With DFT-LDA, we obtain for monoclinic ordered Ta0.5Nb0.5VSe5 (Cm) (remark: doubtful: the gap is so narrow that the bands may be inverted) an orientationally averaged effective hole mass (harmonic average) of 1.586 m0.
With GGA-PBE, we obtain for tetragonal ordered Ba0.5Ca0.5Mo0.5W0.5O4 (I-4) (remark: doubtful) an orientationally averaged effective hole mass (harmonic average) of 2.555 m0.
Calculations on triclinic In8AlGa3P12 (P1) with GGA-PBEsol yield an orientationally averaged effective hole mass (harmonic average) of 0.162 m0 and a ΔE_mix vs. Cm In2GaP3 and Cm In2AlP3 of 0.175 meV/atom.
Calculations on Zn2TeSe (Cm) with r²SCAN yield an orientationally averaged effective hole mass (harmonic average) of 0.250 m0.
With PBE+D3(BJ), we obtain for a free-standing 2D crystal of β-GaSe (P6_3/mmc) (1 layer) an orientationally averaged effective hole mass (harmonic average) of 3.019 m0.
With PBE+U, we obtain for YLuV2O8 (I-4) an orientationally averaged effective hole mass (harmonic average) of 2.199 m0.
Calculations on a free-standing 2D crystal of CuI-V (3 layers) with DFT-LDA yield an orientationally averaged effective hole mass (harmonic average) of 0.508 m0.
With AM05, we obtain for rhombohedral ordered Ga0.2Al0.8P0.8As0.2 (R3m) an orientationally averaged effective hole mass (harmonic average) of 0.315 m0.
Calculations on triclinic HfSi2GeO8 (P-1) with DFT-LDA yield an orientationally averaged effective hole mass (harmonic average) of 1.577 m0 and a ΔE_mix vs. C2/m Si3GeO8 and C2/m Hf3GeO8 of 67.46 meV/atom.
Calculations on monoclinic LaLu5Al2O12 (Cm) with mBJ (remark: doubtful) yield an orientationally averaged effective hole mass (harmonic average) of 2.671 m0.
Calculations on a sheet of WMoS2Se2 (Cm) (1 layer) with r2SCAN+D3(BJ) yield an orientationally averaged effective hole mass (harmonic average) of 0.493 m0.
With GGA-PBE, we obtain for cubic ordered Cs0.5K0.5B3H3 (F-43m) (remark: doubtful) an orientationally averaged effective hole mass (harmonic average) of 3.652 m0.